DFT results

Calculations on the (100) 180° domain wall in orthorhombic Pca21 HfO2 (tetragonal pattern unchanged, polar layers kept in register, -1% biaxial strain in the plane normal to the polar axis) with r2SCAN+rVV10 yield a lav(Hf), domain interior of 2.134 angstrom, a d_mean(Hf) at the domain wall of 2.128 angstrom and an average bond distance around Hf in the transition state of domain-wall migration of 2.137 angstrom.